Within DFT (PBEsol), Al4AsSb2P (Pm) (remark: doubtful: it includes the strain energy of another functional's geometry) is found to have an energy of formation of -0.26 eV/atom.